Relaxed structures from a DFT study of the aqueous cleavage of the Si-O bond of Si(OH)2-O in the ring Si(OH)2O(SiH2O)2 (a cluster model of strained SiO2) by HF2⁻ with NH4⁺; 3 further explicit waters, its parts already together

They can include metastable forms and fragments. Learned potentials proposed many of the starting structures.

The reactants' complex (2 F, 17 H, 1 N, 8 O and 3 Si atoms, singlet), relaxed in B3LYP-D4 in a continuum of water:
31
pbc="F F F"
O -0.585 -1.955 -0.28
Si 0.869 -1.295 0.02
O 1.637 -0.827 -1.33
O 1.845 -2.346 0.812
Si 2.587 -2.318 2.288
O 2.156 -0.899 3.012
Si 1.151 0.336 2.561
O 0.62 -0.042 1.05
F 0.459 1.197 -2.53
F -1.74 0.625 -2.805
N -2.467 0.334 -0.085
O -1.226 2.474 1.244
O 0.796 2.989 -0.527
O -1.541 -2.098 -2.741
H -0.891 -2.09 -1.224
H 1.234 -0.082 -1.845
H 4.049 -2.352 2.105
H 2.107 -3.454 3.096
H 0.013 0.399 3.497
H 1.912 1.598 2.529
H -0.678 0.918 -2.684
H -2.038 1.124 0.458
H -3.46 0.245 0.149
H -1.974 -0.55 0.122
H -2.358 0.52 -1.1
H -1.774 3.272 1.286
H -0.487 2.699 0.623
H 1.648 2.773 -0.117
H 0.699 2.342 -1.263
H -0.917 -2.403 -3.418
H -1.645 -1.134 -2.902

The products' complex (2 F, 17 H, 1 N, 8 O and 3 Si atoms, singlet), relaxed in B3LYP-D4 in a continuum of water:
31
pbc="F F F"
O -1.685 1.871 1.437
Si -2.065 0.303 1.359
O -2.052 -0.253 -0.159
O -1.186 -0.614 2.355
Si -0.117 -1.75 2.846
O 1.4 -1.317 2.428
Si 2.432 -0.226 1.759
O 1.879 0.323 0.319
F -3.575 0.237 1.916
F 1.541 -1.316 -1.515
N -1.042 1.532 -2.18
O 0.815 0.006 -3.628
O 0.46 2.583 0.016
O -0.747 -2.343 -0.94
H 1.749 -0.339 -0.452
H -1.565 -1.106 -0.411
H -0.436 -3.035 2.192
H -0.202 -1.844 4.316
H 3.725 -0.927 1.607
H 2.545 0.955 2.64
H -0.877 2.198 0.95
H -0.476 2.136 -1.554
H -1.57 0.876 -1.573
H -0.401 0.985 -2.806
H -1.686 2.101 -2.737
H 1.122 -0.549 -2.857
H 0.433 -0.621 -4.26
H 0.968 3.377 0.237
H 1.074 1.81 0.129
H -0.633 -3.05 -0.289
H 0.173 -2.003 -1.144

An intermediate (2 F, 17 H, 1 N, 8 O and 3 Si atoms, singlet), relaxed in B3LYP-D4 in a continuum of water:
31
pbc="F F F"
O 1.345 0.046 0.034
Si 0.172 1.183 0.447
O -1.216 1.414 -0.488
O -0.653 -0.022 1.374
Si -1.07 -0.316 2.905
O -0.542 0.954 3.835
Si 0.248 2.314 3.334
O 0.465 2.223 1.72
F -1.948 -2.713 -0.42
F 1.002 2.339 -0.618
N 0.727 -2.626 0.344
O -1.904 -0.819 -1.837
O 1.376 1.577 -3.2
O 0.355 -0.966 -3.262
H 2.02 0.347 -0.59
H -1.112 2.089 -1.175
H -0.425 -1.554 3.403
H -2.539 -0.421 3.055
H -0.573 3.499 3.66
H 1.56 2.384 4.013
H 1.289 1.915 -2.282
H 0.877 -2.912 1.317
H 1.294 -3.222 -0.268
H -0.279 -2.734 0.101
H 1.004 -1.618 0.224
H -1.744 0.003 -1.299
H -1.941 -1.843 -1.058
H 2.324 1.626 -3.398
H 0.752 -0.058 -3.265
H 0.225 -1.19 -4.196
H -1.088 -0.898 -2.411
